Crystal & Symmetry & System & Theory & Remark & ΔE$_{f}$ [eV] \\
\hline
Pd$_{2}$CuSn & P4/mmm, No. 123 & neutral palladium-on-tin antisite, 32-atom supercell, referenced to the pure elements & AM05 & doubtful: it includes the strain energy of another functional's geometry & 0.58 \\
Nb$_{4}$Ru & P$\bar{1}$, No. 2 & neutral vacancy on the niobium sublattice (next to 12 Nb and 2 Ru), 35-atom simulation cell, Ru-rich chemical potentials & HSE06 & doubtful: it includes the strain energy of another functional's geometry & 3.48 \\
Sc$_{2}$CoSi$_{2}$ & P4/mbm, No. 127 & neutral vacancy on the scandium sublattice, 30-atom supercell, referenced to the pure elements & OFR2 & doubtful: it includes the strain energy of another functional's geometry & 3.23 \\
Mo$_{12}$Ir$_{2}$PtAl & Pmm2, No. 25 & neutral hydrogen interstitial defect, 32-atom supercell, referenced to the pure elements & LDA & doubtful: it includes the strain energy of another functional's geometry & -0.19 \\
HfZr$_{2}$V$_{2}$N$_{5}$ & R$\bar{3}$m, No. 166 & neutral hafnium-on-zirconium antisite, 40-atom supercell, referenced to the pure elements & PBEsol & doubtful: the cells may be in different spin or electronic states, so their differences needn't come from the stated change & -0.21 \\
Hf$_{2}$TaSe$_{4}$Te$_{2}$ & P3m1, No. 156 & neutral vacancy on the selenium sublattice (site 3 of 4), 36-atom supercell, referenced to the pure elements & SCAN+rVV10 & doubtful: it includes the strain energy of another functional's geometry & 4.08 \\
Ag$_{9}$Zn$_{2}$Al & P4/mmm, No. 123 & neutral vacancy on the silver sublattice (site 1 of 4), 24-atom supercell, referenced to the pure elements & r²SCAN & - & 0.67 \\
CaRhAl$_{11}$ & P$\bar{1}$, No. 2 & neutral vacancy on the aluminum sublattice (next to 9 Al, 2 Ca and 1 Rh), 26-atom supercell, referenced to the pure elements & HSE06 & doubtful: it includes the strain energy of another functional's geometry & 0.54 \\
SrPd2In & R-3m & neutral Sr interstitial, 32-atom cell, from the pure elements & BEEF-vdW & doubtful: it includes the strain energy of another functional's geometry & 1.35 \\
SnGe3C2 & P3m1 & neutral C vacancy (next to 1 Ge and 3 Sn), 24-atom cell, from the pure elements & r²SCAN & - & -0.33 \\
CdZnO2 & I-42d & neutral O interstitial, 32-atom cell, from the pure elements & PBEsol & - & 1.51 \\
lutetium oxysulphide (Lu$_{2}$O$_{2}$S) & P$\bar{3}$m1, No. 164 & neutral interstitial oxygen, 30-atom supercell, referenced to the pure elements & MACE-MPA-0 (machine-learned potential) & - & -0.59 \\